Calculated properties

## tetragonal In2SrF4 in I4/mmm
vdW-DF-cx results
elastic constant C13: 15.94 GPa
elastic constant C33: 34.65 GPa
elastic constant C44: 19.12 GPa
polycrystalline Poisson's ratio ν (Hill average): 0.239